Task: estimate the PET-OMat-S (machine-learned potential) result for Rb5Cl4I (space group I4/mmm) (remark: without LO-TO splitting).
Answer: top zone-centre optical mode 146 1/cm

Q: What does DFT (PBEsol) give for PdSrSi3 (space group I4mm) (remark: without LO-TO splitting)?
A: The top zone-centre optical mode is 349 1/cm.

Q: What does DFT (PBEsol) give for Hf3GaN (space group Cmcm) (remark: without LO-TO splitting)?
A: The top zone-centre optical mode is 557 1/cm.

Q: What does SevenNet-0 (machine-learned potential) give for In2Sc4O (space group I4/mmm) (remark: doubtful: it relaxed to a cell whose proportions differ from the given one's by over 8%; without LO-TO splitting)?
A: The top zone-centre optical mode is 338 1/cm.

Task: estimate the SevenNet-l3i5 (machine-learned potential) result for PdPtGe (space group P3m1) (remark: doubtful: it relaxed to a cell whose proportions differ from the given one's by over 8%; without LO-TO splitting).
Answer: top zone-centre optical mode 211 1/cm

Q: What does DFT (PBEsol) give for Ir2CoGe4 (space group C2/m) (remark: without LO-TO splitting)?
A: The top zone-centre optical mode is 295 1/cm.

Task: estimate the rVV10 result for PtSn2S4Se2 (space group Cm) (remark: doubtful: it relaxed to a cell whose proportions differ from the given one's by over 8%; without LO-TO splitting).
Answer: top zone-centre optical mode 306 1/cm

Task: estimate the PET-OMAD-S (machine-learned potential) result for Rh4Ir (space group R-3m) (remark: without LO-TO splitting).
Answer: top zone-centre optical mode 236 1/cm

Q: What does DFT (PBEsol) give for IrLaGe2Si (space group I4mm) (remark: without LO-TO splitting)?
A: The top zone-centre optical mode is 384 1/cm.

Task: estimate the DFT (PBEsol) result for AgTeSe4 (space group P2/c) (remark: without LO-TO splitting).
Answer: top zone-centre optical mode 254 1/cm

Q: What does DFT (PBEsol) give for CuIrRu (space group P4/nmm) (remark: without LO-TO splitting)?
A: The top zone-centre optical mode is 250 1/cm.

Task: estimate the MACE-MPA-0 (machine-learned potential) result for Zr5S2 (space group C2/c) (remark: doubtful: it relaxed to a cell whose proportions differ from the given one's by over 8%; without LO-TO splitting).
Answer: top zone-centre optical mode 287 1/cm

Task: estimate the DFT (PBEsol) result for Zr3Sc2C4 (space group C2/m) (remark: without LO-TO splitting).
Answer: top zone-centre optical mode 623 1/cm

Task: estimate the DFT (PBEsol) result for Ti2Mo6Al (space group C2/m) (remark: without LO-TO splitting).
Answer: top zone-centre optical mode 331 1/cm

Task: estimate the rVV10 result for PtZrSe4 (space group C2/m) (remark: without LO-TO splitting).
Answer: top zone-centre optical mode 246 1/cm

Q: What does DFT (PBEsol) give for CoMn5 (space group P-62m) (remark: without LO-TO splitting)?
A: The top zone-centre optical mode is 298 1/cm.